Computed values

Within r²SCAN+rVV10, TaCl₅ adsorption on fluorinated monoclinic HfO₂(001), bridging F coverage 7.6 nm⁻² (molecularly adsorbed at 0.95 per nm²) (remark: one of several forms of this termination; the surface is metastable, as it has a lower form) is found to have a min. d(Cl–Hf), adsorbate Cl to surface Hf of 2.55 Å, a min. d(Ta–O), adsorbate Ta to surface O of 1.94 Å and a largest-magnitude change in Ta-Cl bond length on adsorption (signed) of 0.348 Å.